Computed values

Formula	Space group	Case	Theory	Result
monoclinic MgPb(001) surface	C2/m, monoclinic	film 21.4 angstroms in thickness	EAM (force field)	surface energy γ 0.54 J/m²
hexagonal Re₂C	P6₃/mmc, hexagonal	neutral C vacancy (VC), cell size N_atoms = 24	GGA-PBEsol	electronic density of states near the Fermi level (within about 0.4 eV) 0.377 states/eV per atom